DFT results

| compound | case | method | remark | result |
|---|---|---|---|---|
| Ru(0001) with 4.0 Cl per nm² on its terrace | etch step *RuO3 + *Cl → RuO3Cl(g) (the Ru is an adatom, and takes Cl from the terrace), 1.01 nm² cell | r²SCAN+rVV10 | not checked against measurements; the open-shell product is less sure | overall reaction energy to the desorbed products 6.61 eV |
| surface reaction CH2CH* + O* ⟶ C2H2* + OH* on the Mo(321) slab | - | RPBE//rev-vdW-DF2 | not checked against measurements | reaction energy E_rxn, non-interacting separate adsorbates -0.46 eV |